First-principles data

* In0.25Al0.625Ga0.125N–GaN heterointerface, coherently strained to (0001)-oriented GaN: HSE06+SOC calculated energy gap of In0.25Al0.625Ga0.125N 3.343 eV, calculated energy gap of GaN 3.223 eV
* tetragonal CdGeAs2(110)/tetragonal CdSiAs2(110) junction: r²SCAN+rVV10 with HSE06 band edges (remark: not checked against measurements) valence band offset E_v(CdGeAs2) − E_v(CdSiAs2) 0.27 eV, conduction band offset E_c(CdGeAs2) − E_c(CdSiAs2) -0.73 eV
* cubic LaRh2(100) deposited on monoclinic La2Si2O7(011): r²SCAN+rVV10 shortest interatomic distance across the interface 2.43 angstrom, interface dipole Δ 2.06 eV
* Nb(110) on Ti5Si3(10−10) (Mn5Si3 structure): r²SCAN+rVV10 interfacial work of separation 4.14 J/m², work of adhesion (lesser of the work of separation and twice the metal surface energy) 4.14 J/m², Young–Dupré contact angle 48 °, interfacial distance 1.97 angstrom
* orthorhombic LaYO3(100) deposited on cubic InP(110): r²SCAN+rVV10 interfacial work of separation 1.37 J/m², shortest interatomic distance across the interface 2.12 angstrom, interface dipole Δ -0.85 eV
* W(110)/NaF(001) (rock salt type) interface: r²SCAN+rVV10 with HSE06 band edges n-type barrier height 3.39 eV
* tetragonal CuAl2(101) deposited on tetragonal CuGaS2(101): r²SCAN+rVV10 with HSE06 band edges (remark: this method failed a lab check: a barrier's change between two metals on one substrate) n-type barrier height 0.76 eV, p-type barrier height 1.42 eV
* Mg deposited on AlP(001): r²SCAN with HSE06 band edges (remark: this method failed a lab check: a barrier's change between two contacts on one III–V crystal; this method failed a lab check: a barrier's change between two nitrides or other such compounds on Si or Ge) n-type barrier height 0.67 eV, p-type barrier height 1.59 eV
* C impurity on the As site at the Au(001)/GaAs(001) interface, 1.56×10¹⁴ per cm²: HSE (remark: an idealized interface; the same calculation in r2SCAN failed its lab check on Si and Ge) electron Schottky barrier height 0.99 eV, hole barrier height 0.36 eV
* ZrRh3 deposited on Cd2SeTe(110): r²SCAN with HSE06 band edges (remark: this method failed its lab check) n-type barrier height -0.25 eV, p-type barrier height 1.35 eV
* Li(110)/CaF2(111) (fluorite type) interface: r²SCAN+rVV10 interfacial distance 2.19 angstrom
* B1 LiH(100) deposited on cubic LuNiSb(100): r²SCAN+rVV10 interfacial work of separation 1.18 J/m², shortest interatomic distance across the interface 1.59 angstrom, interface dipole Δ -1.38 eV
* crystalline NbTaC2 on amorphous HfO2: r²SCAN (remark: a learned potential made the glass; this method failed its lab check) effective work function 4.121 eV
* In in place of Si at the interface of SiO2 on Si(110), abrupt model, 1.59×10¹⁴ per cm²: HSE (remark: an idealized interface; this method failed its lab check) interfacial segregation energy (Si bulk reference) -0.21 eV
* tetragonal Ti3Ge(101) deposited on rhombohedral InF3(01-12): r²SCAN+rVV10 (remark: this method failed a lab check: work of separation) interfacial work of separation 3.70 J/m²
* cubic Ge(110)/tetragonal MgSiAs2(110) junction, fit 3: r²SCAN+rVV10 with HSE06 band edges (remark: this method missed its lab check) valence band offset E_v(Ge) − E_v(MgSiAs2) 1.11 eV, conduction band offset E_c(Ge) − E_c(MgSiAs2) 0.03 eV
* TiC deposited on ZnTe(110): r²SCAN γ_int 0.84 J/m²
* rhombohedral Ga2O3(0001) deposited on cubic RuAl(111), which rearranged: r²SCAN+rVV10 (remark: carriers leaked into the film; this method missed its lab check) ion-clamped dielectric constant of the film perpendicular to its plane 4.12
* Ibam SiS2(010) on C2/m As2Te3(001): r²SCAN+rVV10 with HSE06 band edges valence band offset E_v(SiS2) − E_v(As2Te3) -2.04 eV, conduction band offset E_c(SiS2) − E_c(As2Te3) 1.17 eV
* Fm-3m ThGe(100) on C2/m Lu2Si2O7(010): r²SCAN+rVV10 (remark: this method failed a lab check: work of separation) interfacial work of separation 1.57 J/m²
* P-6c2 BaTiSi3O9(0001) on Cmc21 Rb2S3(110): r²SCAN+rVV10 with HSE06 band edges valence band offset E_v(BaTiSi3O9) − E_v(Rb2S3) -2.65 eV, conduction band offset E_c(BaTiSi3O9) − E_c(Rb2S3) 0.02 eV
* tetragonal FePt(101) deposited on cubic K2Pt(111): r²SCAN+rVV10 shortest interatomic distance across the interface 2.51 angstrom, interface dipole Δ 3.37 eV
* Au(001) on TaSi2(10−11) (C40 structure): r²SCAN+rVV10 interfacial work of separation 2.88 J/m², work of adhesion (lesser of the work of separation and twice the metal surface energy) 2.79 J/m², Young–Dupré contact angle 0 °, interfacial distance 1.49 angstrom
* Zn0.8125Cd0.0625Mg0.125Te–GaSb heterointerface, coherently strained to (110)-oriented GaSb: HSE06+SOC (remark: this method failed a lab check: barrier for electrons) conduction band offset E_c(GaSb) − E_c(Zn0.8125Cd0.0625Mg0.125Te) -0.541 eV
* orthorhombic PtGe2(110) deposited on cubic SrTiO3(100): r²SCAN+rVV10 (remark: this method failed a lab check: work of separation) interfacial work of separation 0.78 J/m²
* monoclinic Nb2Se3(10-1) deposited on sillenite-type Bi12SiO20(100): r²SCAN+rVV10 (remark: this method failed a lab check: work of separation) interfacial work of separation 0.61 J/m²
* VSi2 on H-terminated diamond(110): r²SCAN γ_int 1.45 J/m²
* orthorhombic K2PtS2(011) deposited on cubic PbS(100): r²SCAN+rVV10 interfacial work of separation 0.41 J/m², shortest interatomic distance across the interface 3.10 angstrom, interface dipole Δ -1.09 eV
* a-SiO2/mostly crystalline HfO2 interface with a layer of Al oxide at a coverage of 10.9×10¹⁴ cations/cm²: r²SCAN (remark: a learned potential made the glass; this method failed its lab check) ΔV_T 0.295 V, increase in total thickness (Δd) 2.926 angstrom, E_form per cation w.r.t. crystalline oxide 0.396 eV
* Pm-3m TiRu(110) on P-4m2 AlInAs2(100) [zincblende (110)]: r²SCAN+rVV10 with HSE06 band edges (remark: this method failed a lab check: a barrier's change between two metals on one substrate) n-type barrier height 0.26 eV, p-type barrier height 1.13 eV
* Zn0.5625Mg0.4375S0.1875Se0.8125–GaAs0.1875P0.75Sb0.0625 heterointerface, coherently strained to (110)-oriented Ge: HSE06+SOC valence band offset E_v(Zn0.5625Mg0.4375S0.1875Se0.8125) − E_v(GaAs0.1875P0.75Sb0.0625) -1.224 eV, calculated energy gap of Zn0.5625Mg0.4375S0.1875Se0.8125 2.894 eV, calculated energy gap of GaAs0.1875P0.75Sb0.0625 1.594 eV
* tetragonal Nb3Si2(100) deposited on orthorhombic InI(010): r²SCAN+rVV10 with HSE06 band edges (remark: this method failed a lab check: a barrier's change between two metals on one substrate) n-type barrier height 0.02 eV, p-type barrier height 1.40 eV